Computed values

Q: What does DFT (PBE) give for GeHfO3 (space group Amm2)?
A: The mean electron mass is 0.57 m_e.

Task: estimate the DFT (PBEsol) result for InAlO3 (space group R3) (biaxially strained by +0.75% in the (0001) plane).
Answer: mean electron mass 0.27 m_e

Q: What does r2SCAN+D4 give for ordered In0.5Ga0.5Se0.5S0.5 (space group P3m1) (at a pressure of 4 GPa)?
A: The mean electron mass is 0.38 m_e.

Task: estimate the DFT (r2SCAN) result for rock salt silver(I) chloride (at a pressure of 2 GPa).
Answer: mean electron mass 0.28 m_e
Measurements on AgCl (Fm-3m) at ambient pressure find an electron mass of 0.43 m_e (polaron mass, cyclotron resonance).

Task: estimate the DFT (r2SCAN) result for Cs2BiPO4 (space group C2).
Answer: mean electron mass 0.98 m_e

Q: What does LAK give for TiSi3O8 (space group C2/m) (biaxially strained by +2.25% in the (010) plane)?
A: The mean electron mass is 2.70 m_e.

Q: What does DFT (PBE) give for germanium oxide (GeO2) (space group C222_1)?
A: The mean electron mass is 0.49 m_e.

Task: estimate the DFT (PBE) result for cubic double perovskite Sr2AlSbO6 (+2.25% uniaxial deformation along [110], cell otherwise fixed).
Answer: mean electron mass 0.26 m_e

Task: estimate the DFT (PBEsol) result for HfSi3O8 (space group C2) (at 9 GPa).
Answer: mean electron mass 2.07 m_e

Q: What does DFT (LDA) give for zinc silicon nitride (ZnSiN2) (space group R3m)?
A: The mean electron mass is 0.25 m_e.

Q: What does revPBE+D3 give for MgSn5O6 (space group P4mm) (+2.4% equibiaxial strain in (001), other strain components zero)?
A: The mean electron mass is 0.37 m_e.

Q: What does DFT (PBE) give for Pb2SnTiO6 (space group P4/mmm) (remark: doubtful)?
A: The mean electron mass is 0.75 m_e.

Q: What does DFT (PBE) give for GaAlP2 (space group P3m1) (+1.2% biaxial strain in the (11-20) plane) (remark: doubtful)?
A: The mean electron mass is 0.30 m_e.

Q: What does DFT (r2SCAN) give for Pb2CO3Br2 (space group P4/mbm) (at 2.5 GPa)?
A: The mean electron mass is 0.52 m_e.

Q: What does DFT (PBE) give for BaHgO2 (space group R-3m) (+1.6% uniaxial strain parallel to [1-100])?
A: The mean electron mass is 0.58 m_e.

Q: What does DFT (r2SCAN) give for TaNbO5 (space group Pm) (remark: doubtful)?
A: The mean electron mass is 0.60 m_e.

Q: What does DFT (r2SCAN) give for Zr2TiO6 (space group P-3m1)?
A: The mean electron mass is 2.04 m_e.

Task: estimate the DFT (LDA) result for cubic perovskite yttrium monoaluminate.
Answer: mean electron mass 0.44 m_e

Task: estimate the DFT (PBEsol) result for ordered Ba0.5Sr0.5ZrO3 (space group Amm2) (+4.5% equibiaxial strain in (001), other strain components zero).
Answer: mean electron mass 0.59 m_e

Q: What does DFT (PBE) give for ordered W0.75Mo0.25O3 (space group P4) (remark: doubtful)?
A: The mean electron mass is 0.23 m_e.

Q: What does r2SCAN+D4 give for In3Al2P5 (space group I-4m2) (+2% biaxial strain in the (001) plane)?
A: The mean electron mass is 0.25 m_e.

Task: estimate the mBJ result for perovskite MgGeO3 (space group Pnma) (-1.5% uniaxial strain along [001]).
Answer: mean electron mass 0.46 m_e

Task: estimate the DFT (r2SCAN) result for ScBN2 (space group P3m1) (remark: doubtful).
Answer: mean electron mass 0.92 m_e

Q: What does DFT (PBE) give for ordered Mg0.2Zn0.8O (space group R3m)?
A: The mean electron mass is 0.18 m_e.